First-principles data

r2SCAN gives SrCa3Sn4O12 (Pm) an atomic volume of 13 Å^3/atom.
r2SCAN+rVV10 predicts that wurtzite-stannite Cu2ZnGeS4 (Pmn2_1) has an elastic shear modulus of 37 GPa and a Young's modulus of elasticity of 97 GPa.